Task: estimate the HSE06+D3 result for InSbS3 [Cmc21].
Answer: volume 24.0 Å³/atom

Task: estimate the r2SCAN meta-GGA result for LaSH [P-6m2].
Answer: electron effective mass 0.41 m_e